First-principles data

r²SCAN+rVV10 predicts that a restructured amorphous Si3N4 surface bearing NH2 and NH following exchange of 1.7 NH2 per nm² for fluorine (1.16 nm² cell) (remark: one patch of a glass that a learned potential made) has a broken back-bond count per simulation cell of 0.0.
ωB97M-V//r²SCAN+rVV10 predicts that the reaction [C2H3O2]* + AlMe2(OiPr) → Me* + [C2H3O2]AlMe(OiPr) (AlMe2(OiPr) = isopropoxodimethylaluminium) at a full inhibitor layer of acetic acid (bound by AcOH + OH* → C2H3O2* + H2O; 3.4 per nm²) on OH-terminated amorphous SiO2 (4.1 OH nm⁻²) (1.45 nm² cell) (remark: not checked against measurements; one patch of a glass that a learned potential made; the slab has a lower form) has an E(adsorbed products) − E(separated reactants) of -1.99 eV and a ΔE, separated reactants → separated products of -1.03 eV.
r²SCAN+rVV10 on rescaled r²SCAN geometries gives O at a vacancy trap on the Ti sublattice of titanium nitride (TiN) (No. 225) (O next to 3 Ti and 4 N) (remark: not checked against measurements) a vacancy trapping energy of interstitial oxygen neglecting zero-point energy (positive when trapping is favorable) of 0.84 eV and a vacancy trap binding energy for the oxygen interstitial (attraction positive, r2SCAN ZPVE included) of 0.86 eV.
r2SCAN gives cleavage fracture on a (111) plane decorated with Sc_Cu substitutional defects in copper (Cu) (No. 225) (4.52 Sc per nm² or 1 per 4 primitive cells of the plane, neutral cell, cut between atomic planes 2.06 Å apart) a decohesion energy without relaxation at a separation of 2.2 Å beyond the equilibrium interplanar spacing of 2.632 J/m² and a decohesion energy for complete rigid separation of 2.884 J/m².
HISS gives substitutional Sn on the Ga site plus added F near the a-SiO2/a-InGaZnO4 heterointerface (interface model 2) (6.3 Å into the amorphous InGaZnO4 from interface 1) (remark: one site in one model; shallow levels aren't counted; includes a wider rearrangement of the stack) a stable charge q between the valence and conduction band edges of a-InGaZnO4 of 0.00 e.
B2GP-PLYP-D3(BJ)//ωB97X-D3(BJ) predicts that gaseous Al(iBu)2 (name: diisobutylaluminium) (remark: not checked against measurements) has a VIE of 6.55 eV, an E(neutral) − E(anion) with both at the neutral equilibrium geometry of 0.55 eV, an EA (adiabatic) of 0.99 eV and an anion vertical electron detachment energy (VEDE) of 1.24 eV.
HSE06 gives the vacancy–P complex (Va(C)–P(C)) in 4H-silicon carbide (4H polytype, charge 0, spin 1/2, on the hexagonal site of C and the quasi-cubic site of C, about Cs symmetry, nucleus: Si with 4 C at 1.88 to 1.90 Å, 3.11 Å from the atom with the most spin, mean of 2 alike) (remark: this charge is never the stable one; rough, as it's sensitive to the k-mesh; the isotropic part lacks core polarization) an A_iso(²⁹Si) of -8.05 MHz and a ²⁹Si dipolar hyperfine coupling T (A∥ = a_iso + 2T) of -2.38 MHz.
r²SCAN ΔSCF on r²SCAN+rVV10 geometries gives an In atom (bonded to 3 C, and to 3 Mo of the surface) of intact adsorbed InMe3 on adsorbate-free Mo(110) (coverage 0.89 per nm²) (remark: its lab check passed, but had no case like this; partly dissociated, with a bond stretched by over 18%; its calibration, in a metal, may not carry over; at best metastable, as a reacted form is lower) an In 3d5/2 core-level binding energy (CLBE, Fermi-level reference, aligned to one measured peak) of 443.51 eV.
r2SCAN predicts that the 10 non-hydroxyl O atoms (those within 4 Å of the defect) at interstitial H (charge -1; as a hydroxyl; nearest metals In at 2.6 Å, In at 2.7 Å, In at 2.9 Å, In at 2.9 Å and Ga at 3.2 Å) in amorphous indium gallium zinc oxide with an atomic ratio of In:Ga:Zn = 3:2:1 (remark: not checked against measurements; a learned potential made the glass; it may ionize in a larger cell; metals trap two of the electrons, and in HSE06 such forms are almost never as stable as charge +1; without the cell's charged background, about 0.2 eV higher per unit of positive charge) has an initial-state contribution to the mean oxygen 1s binding-energy shift from the same atoms in the absence of the defect of -0.07 eV.
PBE0-D3(BJ)//ωB97X-D3(BJ) gives the gas-phase dissociative electron attachment e⁻ + RhCp(PF3) → RhCp + PF3⁻ (remark: not checked against measurements; a ground state's spin is unsure) a thermodynamic energy threshold E_thr at 0 K of 2.13 eV.
HSE06 predicts that wurtzite-structure ZnO containing 8.33 at.% sodium and 8.33 at.% gallium relative to total cations (stress-free, one quasi-random Zn40Na4Ga4O48 cell) (remark: this method missed its lab check) has a computed band gap (counting any defect levels) of 2.28 eV.
r2SCAN gives a single H atom inserted into amorphous TaN (in one cell, at the most stable site, with nearby atoms Ta 1.88, Ta 2.06, Ta 2.22 Å away) (remark: a learned potential made the glass) a wavenumber of the lowest of three localised hydrogen modes in a rigid host of 606 1/cm, a frequency of the second-lowest of the three hydrogen vibrational modes with the host held fixed of 1172 1/cm and a highest of the three H vibrational frequencies with host atoms fixed of 1563 1/cm.
PBE0-D3(BJ)//ωB97X-D3(BJ) predicts that the gas-phase dissociative ionization e⁻ + GaMe2F → GaMe2⁺ + F + 2 e⁻ (remark: not checked against measurements) has a thermodynamic energy threshold E_thr at 0 K of 11.57 eV.
r2SCAN predicts that an O atom (neighbours Ga at 1.87 Å (which has 4 O), In at 2.08 Å (5 O), In at 2.17 Å (4 O), Zn at 2.37 Å (6 O); 3.44 Å from the defect) at an O vacancy (charge +1; the missing O was bonded to 2 In, 1 Ga and 1 Zn; nearest metals In at 1.9 Å, Zn at 2.3 Å, In at 2.8 Å, Ga at 3.3 Å and Ga at 3.4 Å) in non-crystalline InGaZnO4 formed by cooling at 270 kelvin per picosecond (remark: a learned potential made the glass; it may ionize in a larger cell; this form is never the stable one in HSE06) has a s contribution to the local spin moment in the PAW sphere of 0.009 electrons and a np↑ − np↓ within the atomic PAW sphere of 0.053 electrons.
r²SCAN + a Boltzmann size-effect model gives half-Heusler MgCuSn ((111) top surface, current in that plane and perpendicular to [10-1], single crystal with fully diffuse surfaces) (remark: not checked against measurements; its bulk resistivity comes from a calculation that missed its lab check) a thin-film resistivity at 295 K and 5 nm thickness of 16.9 μΩ·cm, a thin-film resistivity at 295 K and 10 nm thickness of 11.4 μΩ·cm and a thin-film resistivity at 295 K and 20 nm thickness of 8.51 μΩ·cm.
RPBE//rev-vdW-DF2 predicts that the step with initial state CO* and final state C* + O* on Ir (111) (remark: not checked against measurements) has a reaction energy with each species adsorbed separately of 1.66 eV.